We ran HSE on copper replacing aluminum (Cu_{Al}) in zinc-blende AlP (q = -2) and found that its d_Cu–P (4 nearest P) is 2.32 angstrom and its Cu–P stretching force constant for the 4 nearest P neighbors is 3.5 eV/Å².